LDA gives Ruddlesden-Popper Sr2TiO4 with 2 Ba for Sr in 4 formula units (lowest arrangement found, stress-free, space group Pmma, the ideal Ruddlesden-Popper cell's axes a ≤ b) (remark: not checked against measurements) a unit-cell edge length a of 3.864 Å, a unit-cell edge length b of 3.864 Å, a unit cell parameter c of 12.566 Å, a volume per formula unit of 93.79 Å3 and a mean metal–anion–metal bridging angle between octahedra of 179.1 deg.

r²SCAN gives Al in Fm-3m (relaxed [100] tensile loading at a fixed hydrostatic pressure of 4 GPa, with the pressurized crystal as the stress and strain reference) (remark: past the first instability in r2SCAN) a ΔV/V0 at 35% tensile strain of 22.4 %, a ΔV/V0 at 37.5% tensile strain of 24.3 % and a ΔV/V0 at 40% tensile strain of 26.2 %.

r2SCAN ΔSCF on r2SCAN+rVV10 geometries predicts that a C atom (in C2H5Zn; bonded to 2 H, C and Zn) of reacted ZnEt2 (split into C2H5Zn (on As) and C2H5 (on Ga)) on bare GaAs(110) surface (at a coverage of 0.74/nm²) (remark: its lab check passed, but had no case like this; other products may be lower) has an EB(C 1s) (adsorbate-free surface E_vac = 0, calibrated to one experimental line) of 288.62 eV.

r2SCAN+rVV10 gives Mg/Ti co-substituted wurtzite GaN with cation-site fractions of 4.17% Mg and 4.17% Ti (stress-free, one Ga44Mg2Ti2N48 SQS, homogeneous ferroelectric reversal along the path through the layered-hexagonal nonpolar reference) a mean anion displacement relative to the cations of 1.268 Å and an anion effective charge Z_eff averaged over its displacement of -2.98 e.

RPBE//r2SCAN+rVV10 gives the reaction C4H9* + NH3 → C4H10 + NH2* at a full inhibitor layer of butanethiol (bound by BuSH → C4H9* + S* + ½ H2; 2.7 per nm²) on bare W(110) surface (A = 1.48 nm² per cell) (remark: r2SCAN+rVV10 missed its lab check on layers' densities and losses; includes a rearrangement of the surface) a transition-state energy relative to the adsorbed state of 0.70 eV.

B2GP-PLYP-D3(BJ)//ωB97X-D3(BJ) predicts that the gas-phase DI channel e⁻ + CClBr3 → 2e⁻ + CBr3⁺ + Cl (remark: this method's mean absolute error is over its lab check's limit) has a thermochemical threshold at 0 K of 10.58 eV.

r²SCAN predicts that monoclinic P21/c HfO2 with 18.8% cation-site Yb doping and 4.69% of O sites vacant for charge compensation (fully relaxed Hf26Yb6O61 supercell, one special quasi-random structure) (remark: not checked against measurements; the polar phase is strongly distorted; a more distorted form of the stress-free polar phase is lower) has an energy difference from the polar Pca2_1 phase, E − E(Pca2_1) of -29.0 meV per formula unit.

r²SCAN gives the perfect dislocation of pure screw character in GaSb in F-43m (Burgers vector 1/2⟨110⟩, line along ⟨110⟩, core structure: shuffle set, in the middle of a six-membered ring, dipole array with cores 21 Å apart) (remark: not checked against measurements) a minimum bond angle at the core of 90 deg, a maximum bond angle at the dislocation core of 131 deg, a lower bound of the signed atomic volume change (Voronoi, vs. bulk) at the core of -1.9 % and a maximum change in atomic Voronoi volume relative to bulk at the dislocation core of 1.4 %.